Simulation summary

4H-SiC, Mg_C center, 4H polytype, C k site, charge state +4, off-site Mg resembling an interstitial-vacancy pair, free-carrier scattering neglected, defect concentration 1×10²⁰ cm⁻³, directionally averaged by HSE06 (partly with r2SCAN force constants) + T-matrix and Boltzmann transport (remark: the same calculation in r2SCAN missed its lab check on dopants that give free carriers; the defect's scattering is probably a little low; from a small supercell, whose images affect the defect strongly; rough, as an atom is too loosely held to be harmonic) => LTC at 300 K with a 20 nm boundary MFP 21.9 W/m-K, LTC at 300 K with a 100 nm boundary MFP 42.7 W/m-K, LTC at 300 K with a 1000 nm boundary MFP 73.6 W/m-K